DFT results

crystal & functional & remark & activation barrier from the adsorbed reactant [eV] \\
\hline
the reaction cyclo[C(CHC)CH(O)CHCCCH]* → cyclo[C(CH)CH(O)CHCCCH]* + C* on Ru(10-11) & optB88-vdW//rev-vdW-DF2 & the same calculation in rev-vdW-DF2 missed its lab check & 1.22 \\